Simulation summary

HSE06-D3(BJ)//r2SCAN+rVV10 predicts that the reaction O-H* + HfCp(OMe)3 → O-Hf(OMe)3* + CpH (HfCp(OMe)3 = (cyclopentadienyl)trimethoxohafnium) on methyl-terminated amorphous SiO2 with residual OH (2.8 Si-CH3 and 1.4 OH per nm²), a model of SiOCH (1.45 nm² cell) (remark: r2SCAN+rVV10 missed its lab check on barriers; one patch of a glass that a learned potential made; the slab may have a lower form) has an activation barrier (from the adsorbed state) of 1.07 eV and a transition-state energy (relative to the separated reactants) of -0.07 eV.
HSE06 on r2SCAN geometries gives a Ga atom (bonded to 5 O; 3.18 Å from the defect) at an O vacancy (charge +2; the missing O was bonded to 2 In and 1 Ga; nearest metals Ga at 2.4 Å, In at 2.5 Å, In at 2.5 Å, Ga at 3.0 Å and Zn at 3.1 Å) in amorphous InGaZnO4 (remark: such values missed their lab check; a learned potential made the glass) a quadrupole coupling C_Q of ⁷¹Ga of 5.5 MHz.